At the BEEF-vdW level, Hf3SnSe6Te2 (Cm) (remark: doubtful: it includes the strain energy of another functional's geometry) shows a formation energy of -0.93 eV per atom.

According to r2SCAN+D3(BJ), a neutral copper interstitial in Cu3SrO4 (Cmmm) (32-atom host supercell, chemical potentials taken from the elemental phases) (remark: doubtful: it includes the strain energy of another functional's geometry) has a ΔEf of 1.41 eV.

At the DFT-PBEsol level, the (100) surface of Ca2MgPd2 (Immm) (4.3 Å film) shows an electron work function of 3.22 eV.

At the r2SCAN+D3(BJ) level, a bismuth dopant on a selenium site (next to 3 Mo) in MoNbS3Se (Cm) (substitution level 1/6) (remark: doubtful: two programs disagree under rVV10) shows a net spin magnetization integrated over the cell of 2.413 μ_B.